Formula & Space group & Case & Theory & Remark & Result & experiment \\
\hline
SrRuRhP2 & I-4m2 & Zr substituting for Sr, 1 in 5 & LDA & - & mean density of states in a window of roughly ±0.4 eV centred on E$_{F}$ 0.435 states/eV per atom & - \\
HInO$_{2}$ & P2$_{1}$3, #198 & - & HSE & - & theoretical widest band gap in the vicinity of the Fermi level 3.388 eV; theoretical energy separation between the highest filled and lowest empty states 3.388 eV & HInO2 (phase not stated): band gap 3.7 eV \\
IrIn3 & Cmcm & neutral In vacancy (12-fold site), 24-atom cell, In-rich & GGA-PBEsol & - & defect formation energy 1.28 eV & - \\
Hf2FeIr2CoGa2 & P-4m2 & neutral Fe-on-Co antisite, 32-atom cell, from the pure elements & GGA-PBEsol & doubtful & defect formation energy 0.20 eV & - \\
La3Pd3Ge & - & (010) film, about 9 Å thick (on the ordered crystal's own axes), with Lu for the outermost La & HSE & - & electron work function 3.47 eV & - \\
Sn$_{2}$InY$_{2}$ & P4/mbm, #127 & neutral Sn vacancy, 30-atom supercell, elemental reference states & GGA-PBEsol & doubtful & defect formation energy 1.30 eV & - \\
arsenopyrite-type RhP$_{2}$ & P2$_{1}$/c, #14 & (100) face, 10.6-Å-thick slab & optB88-vdW & doubtful: the gap is so narrow that the bands may be crossed or inverted & theoretical bandgap 0.14 eV & bulk RhP2 (P21/c): optical gap 1.0 eV (powder, 298 K, approximate, diffuse reflectance) \\
SnCoMg$_{2}$ & P6$_{3}$/mmc, #194 & - & GGA-PBEsol & - & mean density of states in a window of roughly ±0.4 eV centred on E$_{F}$ 0.638 states/eV per atom & - \\
Y2PtIn & P4/mmm & - & r2SCAN+SOC & - & mean density of states in a window of roughly ±0.2 eV centred on E$_{F}$ 0.561 states/eV per atom; mean Fermi speed 5.234 10⁵ m/s & - \\
AlOsMoLi & F-43m, #216 & (110) face, 4.3-Å-thick slab & GGA-PBEsol & - & electron work function 3.85 eV & - \\
Sn$_{4}$Si$_{4}$C$_{3}$Ge$_{5}$ & P1, #1 & Sb-on-Si substitution (site 1 of 4), site fraction 1/8 & r2SCAN+SOC & - & mean density of states in a window of roughly ±0.4 eV centred on E$_{F}$ 0.092 states/eV per atom & - \\
ZrHfBa$_{2}$O$_{6}$ & Fm-3m, #225 & neutral Hf self-interstitial, 40-atom supercell, elemental reference states & GGA-PBEsol & doubtful: two programs disagree under PBEsol & defect formation energy 7.39 eV & - \\
MoTiSe$_{4}$ & Cm, #8 & ultrathin sheet, 2-layer-thick film & r2SCAN+D3(BJ) & - & electron work function 5.83 eV & - \\
ordered WS$_{1.5}$Te$_{0.5}$ & P2/m, #10 & neutral S vacancy (site 2 of 3), 24-atom supercell, elemental reference states & PET-OMat-S+D3(BJ) (machine-learned potential) & - & defect formation energy 3.89 eV & - \\
SnPb$_{5}$Te$_{6}$ & C2/m, #12 & (010) face, 20.4-Å-thick slab & BEEF-vdW & doubtful: it includes the strain energy of another functional's geometry & surface energy 0.33 J m-2 & - \\
Zn$_{2}$HgMg$_{2}$Te$_{5}$ & Imm2, #44 & (100) face, 8.9-Å-thick slab & LDA & doubtful: it includes the strain energy of another functional's geometry & surface energy 0.42 J m-2 & - \\
Ru$_{5}$Cr & P-62m, #189 & - & r²SCAN & - & mean density of states in a window of roughly ±0.4 eV centred on E$_{F}$ 0.894 states/eV per atom & - \\
ZnRhMg & I4/mmm, #139 & - & GGA-PBEsol & - & E$_{f}$ -0.30 eV per atom & - \\
AlCoSi & P2$_{1}$/m, #11 & - & r²SCAN & - & a-axis lattice constant 4.543 Å; lattice constant b 3.863 Å; c-axis lattice parameter 4.833 Å & - \\
SrO2 & Cmcm & (100) surface, 7.7 Å film & r²SCAN & - & theoretical bandgap 2.93 eV & - \\
NbPd & C2/m & - & GGA-PBEsol & without LO-TO splitting & ω$_{max}$(Γ) 215 1/cm & - \\
Cu$_{2}$WTi$_{3}$ & P4/mmm, #123 & - & GGA-PBEsol & - & elastic stiffness coefficient c$_{33}$ 174.8 GPa; elastic stiffness coefficient c$_{44}$ 71.12 GPa; ν$_{VRH}$ 0.354 & - \\
ordered Sn$_{0.375}$Si$_{0.125}$Ge$_{0.5}$ & Amm2, #38 & neutral antisite Ge on the Si sublattice, 32 atoms/cell & LDA & - & mean density of states in a window of roughly ±0.4 eV centred on E$_{F}$ 0.101 states/eV per atom & - \\
W3Si5C8 & Pm & - & GGA-PBEsol & - & mean density of states in a window of roughly ±0.4 eV centred on E$_{F}$ 0.363 states/eV per atom & - \\
Ga$_{2}$ZrSc$_{2}$ & P4/mbm, #127 & (100) face, 11.4-Å-thick slab & r2SCAN+SOC & doubtful: it includes the strain energy of another functional's geometry & surface energy 1.72 J m-2 & - \\
WNb$_{2}$TaS$_{8}$ & P-6m2, #187 & neutral Ta vacancy, 48-atom supercell, elemental reference states & optB88-vdW & doubtful: it includes the strain energy of another functional's geometry & defect formation energy 5.30 eV & - \\
AlZn$_{3}$Sc$_{4}$ & R-3m, #166 & - & r²SCAN & - & a-axis lattice constant 4.728 Å; c-axis lattice parameter 23.18 Å; theoretical density 4.473 g/cm^3; mean nearest-neighbour distance 2.867 Å; minimum interatomic distance 2.845 Å & - \\
Pt$_{3}$Pd$_{3}$Cr$_{2}$ & Fmmm, #69 & - & HSE & - & net spin moment 0.76 μB per atom & - \\
Bi$_{2}$Pt & P-3m1, #164 & neutral Pt self-interstitial, 27 atoms/cell & GGA-PBEsol & - & maximum atomic displacement in the host lattice 0.136 Å & - \\
Na$_{3}$Ba$_{3}$As$_{2}$Bi & - & film, in (10-10) orientation,, ~7 Å thick, indexed on the ordered crystal's axes & HLE17 & - & electron affinity χ 1.96 eV & - \\
WTaGeSi$_{3}$ & P4mm, #99 & - & r²SCAN & - & mean density of states in a window of roughly ±0.4 eV centred on E$_{F}$ 0.220 states/eV per atom & - \\
ordered Mg$_{0.5}$Cd$_{0.5}$Te & C2/m, #12 & - & GGA-PBEsol & - & theoretical bandgap 0.00 eV & - \\